Computed values

When the (100) surface of HoVO4 (I41/amd) (ending in O over HoVO2) is calculated with r²SCAN, the γ_surf is 0.7 J/m^2. When alpha-magnesium pyrovanadate (010) (P21/c, #14) (O (out of MgO5) termination above V, O, MgO4 (out of MgO5) and Mg) is calculated with r²SCAN, the γ_surf is 0.6 J/m^2. We ran r²SCAN on orthorhombic lithium orthogermanate (110) (Cmcm, #63) (Li termination above 2 Li) and found that its γ_surf is 0.6 J/m^2. When cubic ordered Mg0.25Zn0.75S (100) (P-43m, #215) (a half layer of Zn termination above 2 S) is calculated with r²SCAN, the γ_surf is 0.8 J/m^2.